Simulation summary

## Cd2SSe4Zn3 (C2, no. 5), (100) facet, 13.7 Å thick
DFT-HSE06 results
surface energy: 0.70 J/m2

## LiO3Sb (R-3c, no. 167), (11-20) facet, 10.4 Å thick
DFT-HSE06 results
surface energy: 1.56 J/m2